Crystal	Case	Method	Remark	Result
a free-standing (001) film of 12 cation layers cut from polar orthorhombic (Pca21) ZrO2	polar axis c, with 1 × (F⁻ added on the positive face and O replaced by F on the negative face) per 27 Å² cell	LDA on r²SCAN+rVV10 geometries	not checked against measurements; rough, as the bare film leaves this phase	per-pair energy of placing charges on the bare film's surfaces by reaction with HF and elimination of H₂O (negative means energetically favourable) -1.768 eV
free-standing (001) slab of polar orthorhombic (Pca21) HfO₂ with 6 cation layers	polar axis c, at +3% biaxial strain, with 1 × (OH⁻ added on the positive face and H⁺ added on the negative face) per 28 Å² cell	one-shot HSE06 on r²SCAN+rVV10 orbitals and geometries	not checked against measurements; rough, as the bare film leaves this phase	ΔE_rxn per pair of charges added to the faces (clean-slab reference, H₂O consumed, exothermic if negative) -0.237 eV
free-standing (001) slab of polar orthorhombic (Pca21) Hf₀.₅Zr₀.₅O₂ with 2 cation layers	polar axis c, Hf and Zr in alternate planes, with 2 H2O taken up on each face per 26 Å² cell	LDA on r²SCAN+rVV10 geometries	the same calculation in r2SCAN+rVV10 missed its lab check; includes the effect of the field from its faces' net charge; it may have no barrier to the lower form; rough, as the bare film leaves this phase; only metastable	ΔE per adsorbed H₂O with respect to the clean film (negative when adsorption is favored) -1.712 eV